Calculated properties

Sn7Ge3Si2 (space group P3m1) was studied in DFT (PBEsol), where its energy of formation equals 0.09 eV/atom.